DFT results

| formula | symmetry | case | theory | remark | result |
|---|---|---|---|---|---|
| 4H-zinc sulfide | P6$_3$mc | indium-on-zinc substitution (In$_{\mathrm{Zn}}$), site 2a: 0 0 0 | r2SCAN with HSE06 band edges | further charges may be stable | unpaired electrons (charge +1) 0.00; unpaired electrons (charge 0) 1 |
| GeTe$_2$O$_6$ | P2$_1$/c | tellurium interstitial (Te$_{\mathrm{i}}$) | r2SCAN with HSE06 band edges | further charges may be stable | unpaired electrons (charge +4) 0.00; unpaired electrons (charge +2) 0.00; unpaired electrons (charge +1) 1; unpaired electrons (charge 0) 0.00; unpaired electrons (charge -2) 0.00 |
| CrMnK$_3$O$_8$ | R3m | oxygen interstitial (O$_{\mathrm{i}}$) | r2SCAN with HSE06 band edges | - | unpaired electrons (charge +1) 1; unpaired electrons (charge 0) 0.00 |
| VMgBiO$_5$ | P2$_1$/c | chromium-on-magnesium substitution (Cr$_{\mathrm{Mg}}$) | r2SCAN with HSE06 band edges | further charges may be stable | unpaired electrons (charge +3) 1; unpaired electrons (charge +2) 2; unpaired electrons (charge +1) 3; unpaired electrons (charge 0) 4 |